tetragonal Y2RuIn (P4/mmm)
functional: DFT-r2SCAN
resistivity times mean free path along worst axis: 21.2 ×10⁻¹⁶ Ω m²

tetragonal Sr2NiGa7 (P-4m2)
functional: DFT-r2SCAN
resistivity times mean free path along worst axis: 32.7 ×10⁻¹⁶ Ω m²

monoclinic La3Rh4Sn2 (C2/m)
functional: DFT-r2SCAN
resistivity times mean free path along worst axis: 44.6 ×10⁻¹⁶ Ω m²

rhombohedral Sr2CaPd8Pt (R-3m)
functional: DFT-r2SCAN
resistivity times mean free path along worst axis: 35.9 ×10⁻¹⁶ Ω m²